* Cu<sub>2</sub>SSeTeZr [#12]: DFT (r2SCAN) root-mean-square displacement of Cu along one axis at 0 K 0.051 angstrom, root-mean-square displacement of Zr along one axis at 0 K 0.039 angstrom, root-mean-square displacement of Te along one axis at 0 K 0.037 angstrom, root-mean-square displacement of Se along one axis at 0 K 0.043 angstrom, root-mean-square displacement of S along one axis at 0 K 0.051 angstrom
* InMgSm [#189], electrons: hybrid DFT (HSE06) S (600 K, doping 1e+18 cm⁻³) -18 μV/K, S (600 K, doping 1e+19 cm⁻³) -18 μV/K, S (600 K, doping 1e+20 cm⁻³) -19 μV/K, S (600 K, doping 1e+21 cm⁻³) -29 μV/K
* Cs3LaY2S6 [C2/m]: r2SCAN+rVV10 root-mean-square displacement of Cs along one axis at 298 K 0.130 angstrom, root-mean-square displacement of La along one axis at 298 K 0.091 angstrom, root-mean-square displacement of Y along one axis at 298 K 0.089 angstrom, root-mean-square displacement of S along one axis at 298 K 0.098 angstrom
* BaPtSi [#198], holes: HSE06 + SOC S (300 K, doping 1e+18 cm⁻³) 7 μV/K, S (300 K, doping 1e+19 cm⁻³) 7 μV/K, S (300 K, doping 1e+20 cm⁻³) 7 μV/K, S (300 K, doping 1e+21 cm⁻³) 6 μV/K